VV⁰ defect in cubic SiC with two tin atoms in back positions at a strain of (−0.35, −0.35, +0.5)% by r²SCAN energies of spin-polarised determinants -> singlet–triplet splitting E(singlet) − E(triplet) 0.18 eV